Simulation summary

We ran DFT-PBEsol on LaYAl2O6 [I-42m] (-1.2% uniaxial strain along [110]) and found that its a-axis length is 5.239 Å, its lattice constant c is 7.570 Å, its crystal density is 6.038 g/cm^3, its ⟨dNN⟩ is 1.991 Å, its shortest Y nearest-neighbour distance is 2.326 Å and its longest Y–X distance (X = first-shell neighbor) is 2.620 Å.
When copper(II) selenide [P4/nmm] (+1.6% biaxial strain in the (001) plane) is calculated with PBE+SOC, the density of states within about 0.2 eV of the Fermi energy is 0.713 states/eV per atom.
We ran DFT-PBEsol on yttrium oxyselenide [P-3m1] (remark: without LO-TO splitting) and found that its maximum zone-center phonon frequency (no LO-TO splitting) is 455 cm-1.
When ordered Al0.25In0.75As0.25Sb0.75 [R3m] is calculated with DFT (r2SCAN), the shear modulus (VRH average) is 26.03 GPa, the VRH Young's modulus is 66.47 GPa, the elastic stiffness coefficient c11 is 89.69 GPa, the elastic stiffness coefficient c12 is 33.20 GPa and the elastic stiffness coefficient c13 is 26.50 GPa.
When tungsten disilicide [P4/mmm] (on the lattice of FeSi2) is calculated with DFT-PBEsol, the calculated band gap is 0.0 eV. In the lab, WSi2 (hexagonal, P6222) shows a band gap of 0.4 eV (film, resistivity vs temperature).
We ran DFT-PBEsol on GaBP2 [R3m] (-4.5% biaxial strain in the (0001) plane) and found that its strain energy per atom is 49.91 meV/atom and its average in-plane stress (σxx + σyy)/2 (tensile > 0) is -10.90 GPa.
When SrAl2ZrO6 [P4/mmm] is calculated with DFT (LDA) (remark: doubtful: it includes the strain energy of another functional's geometry), the formation energy from the elements is -3.3 eV/atom.
When ScInN2 [P4/mmm] is calculated with DFT (r2SCAN), the CBM effective mass is 0.13 m_0.